Simulation summary

According to MS0, In2ScB2N5 in #160 has a mean electron mass of 0.26 electron masses. At the hybrid DFT (HSE06) level, Cu6SnMoS8 in F-43m (+5.4% shear strain between [110] and [001]) (remark: doubtful) shows a mean electron mass of 1.92 electron masses. According to DFT (LDA), Na2TlNbO4 in #121 has a mean electron mass of 0.62 electron masses. At the DFT-PBEsol level, InGa3Al3As7 in R3m (-1.5% biaxial strain in the (0001) plane) shows a mean electron mass of 0.05 electron masses. At the hybrid DFT (HSE06) level, scheelite-type CaMoO4 (-0.8% (100) biaxial strain) shows a mean electron mass of 2.39 electron masses. According to DFT-PBEsol, RbZnAs in P63/mmc (remark: doubtful: the gap is so narrow that the bands may be inverted) has a mean electron mass of 0.04 electron masses. At the DFT (r2SCAN) level, GaSbO4 in #30 (remark: doubtful) shows a mean electron mass of 0.24 electron masses. At the LAK level, InAl2BN4 in Cm shows a mean electron mass of 0.30 electron masses. At the TASK level, Li2MoSe4 in #227 shows a mean electron mass of 0.54 electron masses. According to DFT-PBEsol, Zn3In2Se6 in R3 has a mean electron mass of 0.09 electron masses. According to rev-vdW-DF2, AgAuS in #15 has a mean electron mass of 0.12 electron masses. According to SCAN, Na3Ba3As2Bi in #189 (under 3 GPa) has a mean electron mass of 0.27 electron masses. According to DFT (r2SCAN), C12H12S4 in #12 (under 4.5 GPa) has a mean electron mass of 1.39 electron masses. At the rVV10 level, C22H15I2O6P in #1 shows a mean electron mass of 3.97 electron masses. At the WC level, BiSbO4 in #141 (remark: doubtful) shows a mean electron mass of 1.31 electron masses. At the TM level, 2H-WTe2 in #194 (under 2 GPa) shows a mean electron mass of 0.40 electron masses.